DFT results

α-YPS / DFT-r2SCAN / mass per unit volume: 4.37 g/cm3 / energy relative to competing phases: 7 meV/atom / cohesive energy: 6.90 eV/atom; vs measured: density = 4.18 g/cm³ (α, theoretical (X-ray) density)
SnGa4Sb2Te [I-42m, No. 121] / DFT-r2SCAN / mass per unit volume: 5.43 g/cm3 / energy relative to competing phases: 18 meV/atom / cohesive energy: 2.96 eV/atom
Ga2Ti6O [Fm-3m, No. 225] / DFT-r2SCAN / mass per unit volume: 5.55 g/cm3 / energy relative to competing phases: 27 meV/atom / cohesive energy: 5.02 eV/atom
Ta3AlC [Cmcm] / DFT-PBEsol / mass per unit volume: 13.24 g/cm3 / energy relative to competing phases: 25 meV/atom / DOS at the Fermi level: 0.38 per eV per atom
PtTm2 [Pnma, No. 62] / DFT-r2SCAN / mass per unit volume: 12.49 g/cm3 / energy relative to competing phases: -31 meV/atom / DOS at the Fermi level: 0.81 per eV per atom
RhAs3 [Im-3] / r2SCAN+rVV10 / mass per unit volume: 7.16 g/cm3 / energy relative to competing phases: -61 meV/atom / cohesive energy: 4.25 eV/atom / DOS at the Fermi level: 0.01 per eV per atom; vs measured: density = 7.21 g/cm³ (skutterudite, 298 K, X-ray density)
AgTaWO6 [R3] / DFT-r2SCAN / mass per unit volume: 8.14 g/cm3 / energy relative to competing phases: 26 meV/atom / cohesive energy: 6.23 eV/atom
Bi7FeAl8B16O48 [C2, No. 5] / DFT-r2SCAN / mass per unit volume: 4.08 g/cm3 / energy relative to competing phases: 50 meV/atom / cohesive energy: 6.01 eV/atom
V12Zr12C17 [C2/m, No. 12], spin-unpolarized / DFT-r2SCAN / mass per unit volume: 6.11 g/cm3 / cohesive energy: 6.97 eV/atom / DOS at the Fermi level: 0.385 per eV per atom
SnMn6CrN2 [P4/mmm, No. 123] / DFT-r2SCAN / mass per unit volume: 6.66 g/cm3 / energy relative to competing phases: 37 meV/atom / cohesive energy: 3.88 eV/atom / DOS at the Fermi level: 0.43 per eV per atom
Al2Zn2Sm [I4/mmm, No. 139] / DFT-r2SCAN / mass per unit volume: 5.99 g/cm3 / energy relative to competing phases: -51 meV/atom / DOS at the Fermi level: 0.26 per eV per atom
Ba3O6S [Cmc2_1, No. 36] / DFT-r2SCAN / mass per unit volume: 4.53 g/cm3 / cohesive energy: 5.14 eV/atom
PrInO3 [Pnma] / DFT-r2SCAN / mass per unit volume: 7.27 g/cm3 / energy relative to competing phases: -32 meV/atom
K3GeO3(NH2) [P-1] / DFT-r2SCAN / mass per unit volume: 2.86 g/cm3 / energy relative to competing phases: -16 meV/atom / cohesive energy: 3.80 eV/atom
VBi8Sb7O32 [P-1, No. 2] / DFT-r2SCAN / mass per unit volume: 8.19 g/cm3 / energy relative to competing phases: 25 meV/atom / cohesive energy: 4.27 eV/atom
Cd2GeTe4 [I-4, No. 82] / DFT-r2SCAN / mass per unit volume: 5.67 g/cm3 / energy relative to competing phases: 8 meV/atom / cohesive energy: 2.50 eV/atom